Simulation summary

Si-doped monoclinic ZrO2 (P21/c) with 6.25% of cation sites substituted, clamped to the polar phase's (111) plane at +1% biaxial strain, in its own lowest orientation, one quasi-random Zr30Si2O64 cell by r2SCAN+rVV10 (remark: the monoclinic phase is strongly distorted) -> Q_Bader(Si), mean 3.29 e, Q_Bader(Zr), mean 2.69 e, Q_Bader(O), mean -1.36 e
Si-doped t-Hf0.5Zr0.5O2 (P42/nmc, 6.25% Si on cation sites), clamped to the polar phase's (001) plane at -2% biaxial strain, in its own lowest orientation, one quasi-random Hf15Zr15Si2O64 cell by r2SCAN+rVV10 (remark: the tetragonal cell is distorted, and is tetragonal only on average) -> Q_Bader(Si), mean 3.31 e, Q_Bader(Hf), mean 2.73 e, Q_Bader(Zr), mean 2.69 e, Q_Bader(O), mean -1.37 e
Si-doped polar orthorhombic (Pca2_1) HfO2 with Si on 6.25% of cation sites, the dopants filling adjacent cation planes normal to the polar phase's c axis in turn, stress-free, Hf30Si2O64 cell by r2SCAN+rVV10 -> Q_Bader(Si), mean 3.31 e, Q_Bader(Hf), mean 2.73 e, Q_Bader(O), mean -1.38 e
antipolar orthorhombic (Pbca) ZrO2 with Si on 12.5% of the cation sites, with the dopants filling adjacent cation planes in turn, normal to the polar phase's a axis, stress-free, Zr28Si4O64 cell by r2SCAN+rVV10 -> Q_Bader(Si), mean 3.29 e, Q_Bader(Zr), mean 2.69 e, Q_Bader(O), mean -1.38 e
monoclinic (P21/c) HfO2 with Si on 18.8% of the cation sites, stress-free, one quasi-random Hf26Si6O64 cell by r2SCAN+rVV10 (remark: the monoclinic phase is strongly distorted) -> Q_Bader(Si), mean 3.30 e, Q_Bader(Hf), mean 2.72 e, Q_Bader(O), mean -1.42 e
m-phase HfO2 (P21/c), Si dopant at 6.25% of cation sites, non-charge-compensated O vacancies at 3.12% of O sites, stress-free, one quasi-random Hf30Si2O62 cell by r2SCAN+rVV10 -> Q_Bader(Si), mean 1.96 e, Q_Bader(Hf), mean 2.71 e, Q_Bader(O), mean -1.37 e